Simulation summary

Compound, Space group, Theory, Result
AgHg₂LuS₂Se₂, Cm, r²SCAN, density 6.879 g/cm³; mean distance to the nearest neighbour 2.543 Å; lattice constant a 15.20 Å; lattice constant b 4.375 Å; lattice constant c 7.222 Å; β of the conventional cell 114.4 °
Cd2GeSiP4, I-4, r²SCAN, lowest optical phonon at the zone centre (negative if imaginary) 67.04 cm⁻¹; mean lattice thermal conductivity at 300 K 13.14 W/(m K); lattice thermal conductivity across the c axis at 300 K 13.35 W/(m K); lattice thermal conductivity along the c axis at 300 K 12.72 W/(m K); mean lattice thermal conductivity at 300 K with a single isotope of each element 13.49 W/(m K)
HfLiPtTl, F4̄3m, LAK, hole mass (harmonic mean over directions) 0.447 m_e
Sn3SiGe, R3m, optPBE-vdW, energy of mixing from Sn3Ge2 and Sn3Si2 in the R3m structure 4.045 meV/atom